Calculations on substitutional Be on the Ga site adjacent to substitutional Hf on the Ga site (BeGa–HfGa) in beta-Ga2O3 [C2/m] (charge +1, spin 1/2, on the Ga site with 4 O at a mean 1.84 Å and the Ga site with 6 O at a mean 2.00 Å, about C1 symmetry, nucleus: Ga with 6 O at 1.92 to 2.11 Å, 2.11 Å from the atom with the most spin) with r2SCAN on HSE06 geometries yield a nuclear quadrupole coupling constant (NQCC) of gallium-69 of 20.1 MHz and a spin density integrated over the atom's Voronoi cell of -0.007 electrons. Calculations on substitutional Cd on the Ga site adjacent to a F interstitial (Cd_Ga–F_i) in wurtzite GaN (charge -1, spin 1/2, about C1 symmetry, nucleus: Ga with 4 N at 1.93 to 1.95 Å, 4.54 Å from the atom with the most spin) with PBEsol on HSE06 geometries yield a nuclear quadrupole coupling constant (NQCC) of gallium-69 of -4.69 MHz and a spin density integrated over the atom's Voronoi cell of 0.008 electrons.